DFT results

Calculations on double perovskite O6RuSr2Y with r²SCAN yield a rms displacement at 298 K (Ru, a) of 0.053 Å, a rms displacement at 298 K (Ru, b) of 0.053 Å, a rms displacement at 298 K (Ru, c) of 0.054 Å, a rms displacement at 298 K (O, a) of 0.088 Å, a rms displacement at 298 K (O, b) of 0.091 Å and a rms displacement at 298 K (O, c) of 0.090 Å.

With HSE06+SOC, we obtain for hole carriers in hexagonal F14Sr4Zn3 in No. 189 (remark: The holes are so heavy that they may hop rather than move in bands, which the calculation assumes) a Seebeck coefficient at 600 K (doping 1e+18 per cm³) of 847 μV/K, a Seebeck coefficient at 600 K (doping 1e+19 per cm³) of 649 μV/K, a Seebeck coefficient at 600 K (doping 1e+20 per cm³) of 450 μV/K and a Seebeck coefficient at 600 K (doping 1e+21 per cm³) of 251 μV/K.